Calculated properties

## zinc-blende aluminum nitride(110), 7.7 Å thick film
HSE06@PBE results
EA: 2.8 eV
measured: AlN (P63mc): electron affinity 1.9 eV

## ordered Mg₀.₅Zn₀.₅O(11-20) (#156), 9.9 Å thick film
r²SCAN results
EA: 3.5 eV

## thortveitite-type magnesium pyroarsenate(110), 5.1 Å thick film
r²SCAN results
EA: 3.9 eV

## wurtzite aluminum phosphide(10-10) (#186), 13.4 Å thick film
r2SCAN+D4 results
EA: 3.8 eV

## ordered Bi₂Se₂.₅Te₀.₅ (#12), nanosheet, 2 ML
DFT-LDA results
EA: 5.3 eV

## monoclinic KO₃Cl(010) (#11), 5.6 Å thick film
PBE0@PBE results
EA: 0.7 eV

## In2GaAs3, (11-20) film, about 11 Å thick ({110} on the underlying cubic axes), with P for the outermost As
GGA-PBE results
EA: 4.3 eV

## SiGe5C6 (P31m), (10-10) surface, 9.5 Å film
DFT-LDA results
EA: 4.4 eV